DFT results

| Compound | Symmetry | System | Functional | Remark | Result |
|---|---|---|---|---|---|
| rhombohedral Mg2Hg2ZnSe5 | R3m, no. 160 | - | DFT-r2SCAN | - | directionally averaged hole effective mass (harmonic mean) 0.195 m0 |
| tetragonal CuAlTiSe4 | I-4, no. 82 | - | SCAN | doubtful | directionally averaged hole effective mass (harmonic mean) 1.397 m0 |
| triclinic C23H6F10O2S2 | P-1, no. 2 | under an applied pressure of 2 GPa | rVV10 | doubtful | directionally averaged hole effective mass (harmonic mean) 2.271 m0 |
| BiNbO4 | I41/amd | - | DFT-r2SCAN | - | directionally averaged hole effective mass (harmonic mean) 0.642 m0; GH 35.20 GPa; aggregate Young's modulus Y (VRH) 96.56 GPa; c11 214.6 GPa; c12 57.68 GPa |
| Cu2GaAlO4 | P-3m1 | - | LDA+U | doubtful | directionally averaged hole effective mass (harmonic mean) 2.537 m0 |
| Cd3Zn5S4Se4 | P3m1 | - | GLLB-SC | - | directionally averaged hole effective mass (harmonic mean) 0.440 m0 |
| Rb2CuRhF6 | Fm-3m | - | TASK | doubtful | directionally averaged hole effective mass (harmonic mean) 1.515 m0 |
| monoclinic NaMg2AlSeS3 | Cm, no. 8 | (010) biaxial strain, ε = +1% | DFT-PBEsol | doubtful | directionally averaged hole effective mass (harmonic mean) 1.612 m0 |
| orthorhombic CS2 (carbon disulphide) | Cmce, no. 64 | under an applied pressure of 1 GPa | r²SCAN+rVV10 | - | directionally averaged hole effective mass (harmonic mean) 0.916 m0 |
| InNbF8 | Amm2 | - | rev-vdW-DF2 | doubtful | directionally averaged hole effective mass (harmonic mean) 3.297 m0 |
| triclinic RbKH2S2O6 | P1, no. 1 | under uniaxial strain of +3% in the [001] direction | DFT-r2SCAN | doubtful | directionally averaged hole effective mass (harmonic mean) 4.501 m0 |
| C6H10N4O | P-1 | at 1 GPa | vdW-DF3-opt2 | doubtful | directionally averaged hole effective mass (harmonic mean) 4.308 m0 |
| monoclinic Sr2ZrSnO6 | C2/m, no. 12 | - | DFT-PBEsol | doubtful | directionally averaged hole effective mass (harmonic mean) 2.103 m0 |
| RbK2Tl3I6 | C2/m | - | DFT-PBEsol | - | directionally averaged hole effective mass (harmonic mean) 1.111 m0 |
| rhombohedral B7As3Sb4 | R3, no. 146 | -3.6% biaxial strain in (0001), no Poisson relaxation | DFT-PBEsol | - | directionally averaged hole effective mass (harmonic mean) 0.242 m0; ⟨σ∥⟩ (tension positive) -13.52 GPa |
| monoclinic GaAl4BP6 | Cm, no. 8 | under uniaxial strain of +2% in the [010] direction | DFT-PBEsol | - | directionally averaged hole effective mass (harmonic mean) 0.389 m0; energy relative to the unstrained structure 3.022 meV/atom; uniaxial stress (tension positive) 2.574 GPa |